formula; symmetry; system; method; remark; residual resistivity of one spin channel alone (spin parallel to the starting moments) [μΩ cm]; residual resistivity of one spin channel alone (spin antiparallel to the starting moments) [μΩ cm]
VSi2 in amorphous form; -; melt-quench structure, initially aligned spins, no thermal disorder; PBEsol + Kubo-Greenwood; "this method missed its lab check on glasses; such Si-rich glasses come out far too low; not fully relaxed; a learned potential made the glass"; 400; 400
nickel monosilicide (NiSi); #62; V randomly substituted for Ni, 12.0 per 100 lattice sites, i.e. 24% of the Ni sublattice, ferromagnetic initialization, static lattice, directionally averaged; LDA + Kubo-Greenwood on PBEsol geometries; a cell changed shape, which a film might not allow; 410; 410
aluminum (Al); #225; Co randomly substituted for Al, 2.9 per 100 host sites, ferromagnetic initial configuration, static lattice, directionally averaged; LDA + Kubo-Greenwood on PBEsol geometries; -; 18; 18